First-principles data

According to DFT (r2SCAN), rhombohedral CoSi4 (No. 166) has an enthalpy of formation of -0.13 eV/atom.

According to r2SCAN+rVV10, triclinic PbCr2Sn3O8(PO4)4 (No. 1) has an enthalpy of formation of -1.99 eV/atom.

According to DFT (r2SCAN), tetragonal CuAl3P2Se2 (No. 115) has a net spin moment of 0.00 μB/atom.

At the r2SCAN+rVV10 level, monoclinic Rb2ThO3 (No. 12) shows a volume per atom of 19.9 A^3/atom.

At the r2SCAN+rVV10 level, rhombohedral Rb2BiSbTe4 (No. 166) shows an enthalpy of formation of -0.67 eV/atom.

At the DFT (r2SCAN) level, a neutral N vacancy in BAs3N (P1) (N-rich) shows a formation enthalpy of 7.70 eV.

At the hybrid DFT (HSE06) level, orthorhombic CuMgAlS3 (No. 20) shows a net spin moment of 0.00 μB/atom.

According to PET-MAD corrected by r2SCAN+U, by classical dynamics, antiferrodistortive strontium titanium oxide (element: O, temperature: 1200, vacancies: 2) has a log₁₀ Dtr of O (or upper bound) at 1200 K for a vacancy fraction of 2% on its sublattice (classical MD, DFT-corrected potential) of -6.81 cm²/s, a log O-ion conductivity (or upper bound) at 1200 K with 2% O vacancies of -1.29 log₁₀ of S/cm and an activation energy of oxygen self-diffusion with 2% vacancies on the oxygen sublattice from molecular dynamics with a DFT-corrected interatomic potential of 0.61 eV.

According to r2SCAN+rVV10, orthorhombic ordered Ga0.5Al0.5Te (No. 36) has a net spin moment of 0.00 μB/atom.

According to DFT (r2SCAN), orthorhombic UTiNi2H6 (No. 38) has a calculated band gap of 0.00 eV.

According to DFT (r2SCAN), monoclinic La2UO6 (No. 12) has a net spin moment of 0.00 μB/atom.

According to r2SCAN+rVV10, AgZn2AlTe4 (P-42m) has a volume per atom of 29.2 A^3/atom.

At the evGW0 level, orthorhombic Li2HgSn2F12 (No. 35) shows a calculated band gap of 7.48 eV.

At the r2SCAN+rVV10 level, cubic RaSrTi2O6 (No. 221) shows a calculated band gap of 2.21 eV.

According to DFT (r2SCAN), the (001) surface of K2BeH4 (Pnma) has a surface energy of 0.26 J m⁻².

According to HSE06, of the electrons alone, at long wavelengths, trigonal Sr3Ga3TaSi2O14 (strontium tantalum gallium silicate) (No. 150) has a birefringence of 0.049 and an optical index n of 1.759.

At the DFT (r2SCAN) level, triclinic InGa3Se5 (No. 1) shows an elastic shear modulus of 14 GPa and a Young's modulus of elasticity of 34 GPa.

According to DFT (r2SCAN), rhombohedral ordered NiGe0.5Si1.5 (No. 166) has a volume per atom of 13.6 A^3/atom.

According to DFT (r2SCAN), maslovite (BiPtTe) has an elastic shear modulus of 37 GPa and a Young's modulus of elasticity of 99 GPa.

At the r2SCAN+rVV10 level, the (120) surface of CaMgSnS4 (Pnma) shows an ionisation energy of 6.13 eV.

At the DFT (r2SCAN) level, CaCoAlO4 (Pnma) shows an elastic shear modulus of 131 GPa and a Young's modulus of elasticity of 324 GPa.

At the hybrid DFT (HSE06) level, rhombohedral Gd7LuSi6O24 (No. 146) (remark: the magnetic order is undecided) shows a maximum local magnetic moment of 6.89 Bohr magnetons, a magnetization of 0.17 T and an E(lowest non-FM order) − E(FM) of 0.0 meV per magnetic atom.

At the r2SCAN+U level, monoclinic Sr2Ti6O13 (No. 12) shows a calculated band gap of 0.80 eV.

According to r2SCAN+rVV10, orthorhombic Mo2SiS6 (No. 35) has an elastic shear modulus of 20 GPa and a Young's modulus of elasticity of 49 GPa.